compound; symmetry; functional; mean electron effective mass [m_e]
K2Na2Gd4Nb2O13; C2/c; r2SCAN; 24.00
Sr2MnHfSe5; Cmc21; r2SCAN+rVV10; 0.49
Na4P4O8N4H4·2H2O; C2/c; r2SCAN; 0.53
Rb2CaHg2Se4; C2/m; r2SCAN+rVV10; 0.24
Bi2(AsO5)(OH); Cm; r2SCAN; 0.37
C16H32N6NiO14; P-1; r2SCAN+rVV10; 11.00
Co3IrSb12; R-3; r2SCAN; 0.20
YMoN3; P21/m; r2SCAN; 0.99